Calculated properties

MgCdHg2Se4 [I-42m], Tl substituting for Cd, 1 in 4 by rev-vdW-DF2 (remark: doubtful: it includes the strain energy of another functional's geometry) -> ΔE_sub 1.1 eV
hexagonal perovskite Ba5Nb4O15, vanadium at the Nb position (6-fold site), 1 of 4 replaced by optB88-vdW -> ΔE_sub 1.7 eV
AgCu3Al6 [P3m1], Hg at the Al position (Hg_Al) (site 2 of 6), 1 of 18 replaced by DFT-r2SCAN -> ΔE_sub 0.4 eV
rock-salt InSe [Fm-3m], Nb substituting for In, 1 in 16 by BEEF-vdW (remark: doubtful) -> ΔE_sub -0.2 eV
alpha-tin, Mo on a lattice site (Mo_Sn), 1 of 32 replaced by MS0 (remark: doubtful: it includes the strain energy of another functional's geometry) -> ΔE_sub 3.3 eV
In7P2As2Sb3 [I-4m2], Bi at the Sb position (Bi_Sb) (site 1 of 2), 1 of 6 replaced by vdW-DF2 -> ΔE_sub 0.3 eV
SrV4O10 [P-1], Pd substituting for V (site 2 of 4), 1 in 8 by r²SCAN+D3(BJ)-ATM -> ΔE_sub 7.9 eV
w-boron nitride [P6_3mc], As at the N position (As_N), 1 of 36 replaced by DFT-r2SCAN -> ΔE_sub 9.9 eV
PtS (platinum monosulfide) [P4_2/m], Mo at the Pt position (Mo_Pt) (site 3 of 3), 1 of 16 replaced by MACE-MPA-0 (machine-learned potential) -> ΔE_sub 1.1 eV
LaInF6 [Fm-3m], Cl substituting for F, 1 in 24 by DFT-r2SCAN -> ΔE_sub 2.1 eV
Sn3Ge8Si3 [P1], Pb at the Si position (Pb_Si) (next to 4 Ge), 1 of 6 replaced by r²SCAN+SOC (remark: doubtful: it includes the strain energy of another functional's geometry) -> ΔE_sub 0.5 eV
Cu2ZnSiSe2Te2 [C2], B at the Si position (B_Si), 1 of 4 replaced by DFT-PBEsol -> ΔE_sub 1.0 eV
chalcopyrite zinc silicon nitride, Al at the Zn position (Al_Zn), 1 of 8 replaced by r²SCAN+D3(BJ)-ATM (remark: doubtful: it includes the strain energy of another functional's geometry) -> ΔE_sub 0.5 eV
YPd3S4 [Pm-3n], P at the S position (P_S), 1 of 16 replaced by MS0 (remark: doubtful: it includes the strain energy of another functional's geometry) -> ΔE_sub 0.6 eV
Pt4SSe6Te [P1], Sb at the S position (Sb_S), 1 of 4 replaced by rVV10 -> ΔE_sub 0.3 eV
monoclinic zinc tungstate, Si at the Zn position (Si_Zn), 1 of 4 replaced by MS0 (remark: doubtful: it includes the strain energy of another functional's geometry) -> ΔE_sub 0.5 eV
1T-tantalum(IV) sulfide, Pb at the Ta position (Pb_Ta), 1 of 18 replaced by PET-OMat-S (machine-learned potential) (remark: doubtful: it includes the strain energy of another functional's geometry) -> ΔE_sub 3.9 eV
CuSO3 [C2/m], Se at the O position (Se_O) (2-fold site), 1 of 18 replaced by TM (remark: doubtful: it includes the strain energy of another functional's geometry) -> ΔE_sub 2.5 eV
BaRh2Sb [R-3m], Si at the Sb position (Si_Sb), 1 of 8 replaced by MACE-MPA-0 (machine-learned potential) -> ΔE_sub 0.0 eV
BaSbAs [P3m1], Al at the As position (Al_As), 1 of 9 replaced by DFT-r2SCAN (remark: doubtful: the cells may differ in a second way, such as a distortion that only some of them made, so their differences needn't come from the stated change) -> ΔE_sub 0.5 eV
Zr3Ir4 [R-3], Pt at the Ir position (Pt_Ir) (14-fold site), 1 of 16 replaced by DFT-PBEsol -> ΔE_sub -0.6 eV
Sr2Au5Al5 [Pmmm], Pd at the Au position (Pd_Au) (next to 6 Al), 1 of 10 replaced by MACE-MPA-0 (machine-learned potential) -> ΔE_sub -0.5 eV
Sn5Ge7 [P3], B at the Ge position (B_Ge) (next to 4 Sn), 1 of 21 replaced by DFT-PBEsol -> ΔE_sub 0.8 eV
InAl2B2As5 [Cm], Cd at the Al position (Cd_Al) (site 2 of 2), 1 of 6 replaced by DFT-HSE06 -> ΔE_sub 1.7 eV
KNbO3 [Amm2], Se substituting for Nb, 1 in 6 by SevenNet-0 (machine-learned potential) -> ΔE_sub 7.4 eV
MgFeRhPt [F-43m], Zn at the Rh position (Zn_Rh), 1 of 8 replaced by PET-OMat-S (machine-learned potential) -> ΔE_sub 0.6 eV
Si7C5Ge2 [Imm2], Sb at the Ge position (Sb_Ge), 1 of 4 replaced by SCAN+rVV10 (remark: doubtful: it includes the strain energy of another functional's geometry) -> ΔE_sub 1.2 eV
epsilon-iron monosilicide, In at the Si position (In_Si), 1 of 16 replaced by DFT-PBEsol -> ΔE_sub 3.4 eV
Ti5S4 [I4/m], Se substituting for S, 1 in 12 by vdW-DF-cx (remark: doubtful: it includes the strain energy of another functional's geometry) -> ΔE_sub 0.8 eV
chalcopyrite cadmium germanium arsenide, Ru at the Ge position (Ru_Ge), 1 of 8 replaced by DFT-r2SCAN -> ΔE_sub 0.9 eV
YCu2Zn3 [P6/mmm], Ti at the Y position (Ti_Y), 1 of 6 replaced by DFT-r2SCAN -> ΔE_sub 1.7 eV
Ba3ScTi2O9 [P-3m1], Bi at the Ti position (Bi_Ti), 1 of 4 replaced by DFT-PBEsol -> ΔE_sub 5.9 eV